First-principles data

| compound | symmetry | functional | average DOS within approximately ±0.4 eV of the Fermi level [states/eV per atom] |
|---|---|---|---|
| Y4C2Te | P21/m, monoclinic | r²SCAN+SOC | 0.465 |